Simulation summary

r2SCAN meta-GGA run on monoclinic MnAl2Se2S2 (C2), T = 600 K finished: cubic force at classical thermal amplitudes (% of harmonic) = 26, percentage share of four-phonon interactions in the scattering of heat-conducting phonons = 16, off-diagonal contribution to lattice thermal conductivity in percent = 3
r²SCAN+U run on BaFe(SO4)2 (P-1), at 300 K finished: cubic force at classical thermal amplitudes (% of harmonic) = 13, percentage share of four-phonon interactions in the scattering of heat-conducting phonons = 17, off-diagonal contribution to lattice thermal conductivity in percent = 19
r2SCAN meta-GGA run on triclinic Lu4Hf3O12 (P-1), T = 300 K finished: cubic force at classical thermal amplitudes (% of harmonic) = 14, percentage share of four-phonon interactions in the scattering of heat-conducting phonons = 5, off-diagonal contribution to lattice thermal conductivity in percent = 8
r2SCAN meta-GGA run on Hf3Ge2 (P4/mbm), at 600 K finished: cubic force at classical thermal amplitudes (% of harmonic) = 18, percentage share of four-phonon interactions in the scattering of heat-conducting phonons = 6, off-diagonal contribution to lattice thermal conductivity in percent = 3
r2SCAN meta-GGA run on monoclinic Ac2(CN2)S2 (C2/m), T = 600 K finished: cubic force at classical thermal amplitudes (% of harmonic) = 22, percentage share of four-phonon interactions in the scattering of heat-conducting phonons = 10, off-diagonal contribution to lattice thermal conductivity in percent = 7
r2SCAN meta-GGA run on beta-HgB4O7, T = 300 K finished: cubic force at classical thermal amplitudes (% of harmonic) = 10, percentage share of four-phonon interactions in the scattering of heat-conducting phonons = 10, off-diagonal contribution to lattice thermal conductivity in percent = 6
r2SCAN meta-GGA run on BeSO4 (I-4), at 600 K finished: cubic force at classical thermal amplitudes (% of harmonic) = 17, percentage share of four-phonon interactions in the scattering of heat-conducting phonons = 37, off-diagonal contribution to lattice thermal conductivity in percent = 6
r2SCAN meta-GGA run on orthorhombic IrAsS (Pca21), T = 300 K finished: cubic force at classical thermal amplitudes (% of harmonic) = 10, percentage share of four-phonon interactions in the scattering of heat-conducting phonons = 2, off-diagonal contribution to lattice thermal conductivity in percent = 0.00
r2SCAN meta-GGA run on pyrochlore La2Hf2O7 (Fd-3m), at 300 K finished: cubic force at classical thermal amplitudes (% of harmonic) = 14, percentage share of four-phonon interactions in the scattering of heat-conducting phonons = 15, off-diagonal contribution to lattice thermal conductivity in percent = 20
r2SCAN meta-GGA run on zinc-blende BePo (F-43m), at 300 K finished: cubic force at classical thermal amplitudes (% of harmonic) = 18, percentage share of four-phonon interactions in the scattering of heat-conducting phonons = 12, off-diagonal contribution to lattice thermal conductivity in percent = 0.00
r2SCAN meta-GGA run on monoclinic BeP2 (P21/c), T = 600 K finished: cubic force at classical thermal amplitudes (% of harmonic) = 19, percentage share of four-phonon interactions in the scattering of heat-conducting phonons = 9, off-diagonal contribution to lattice thermal conductivity in percent = 1
r²SCAN+U run on monoclinic BiMnO3 (C2/c), T = 300 K finished: cubic force at classical thermal amplitudes (% of harmonic) = 16, percentage share of four-phonon interactions in the scattering of heat-conducting phonons = 15, off-diagonal contribution to lattice thermal conductivity in percent = 22